Simulation summary

crystal	space group	system	method	result
tantalum niobium boride Ta$_{2}$NbB$_{2}$	P4/mbm	(110) face	r2SCAN meta-GGA	surface energy 3.45 J/m2
Co3Al3Si4	Im-3m	(110) surface, no spin	r2SCAN meta-GGA	work function 4.43 eV